Computed values

Formula	Space group	System	Method	Result
Ge3Si3N8	R3	[0001], [11-20] shear strain component = +4.5%	PET-OMat-S (machine-learned potential)	strain energy per atom 7.322 meV/atom; shearing stress 4.816 GPa
rock-salt InN	Fm-3m	-2.25% biaxial strain in the (001) plane, other dimensions held	DFT-PBEsol	strain energy per atom 18.84 meV/atom; average in-plane stress (tensile positive) -10.95 GPa
rhombohedral BiAlO3	R3c	-2.4% uniaxial strain along [0001]	DFT-PBEsol	strain energy per atom 4.649 meV/atom; uniaxial stress σ (positive in tension) -5.410 GPa
GeSi3	R3m	+1.5% (0001) biaxial strain	GFN1-xTB (tight binding)	strain energy per atom 5.210 meV/atom; average in-plane stress (tensile positive) 2.402 GPa
In2TeS	Ima2	+2% uniaxial strain along [100], other dimensions held	DFT-r2SCAN	strain energy per atom 2.395 meV/atom; uniaxial stress σ (positive in tension) 1.316 GPa
AlN	F-43m	+1.6% biaxial strain in the (001) plane	DFT-PBEsol	strain energy per atom 4.235 meV/atom; average in-plane stress (tensile positive) 4.019 GPa
Nb3Au	Pm-3n	+4.5% uniaxial strain along [110]	PET-OMAD-S (machine-learned potential)	strain energy per atom 13.22 meV/atom; uniaxial stress σ (positive in tension) 5.655 GPa
SiGe3O8	Immm	-3% biaxial strain in the (001) plane	DFT-PBEsol	strain energy per atom 40.05 meV/atom; average in-plane stress (tensile positive) -24.66 GPa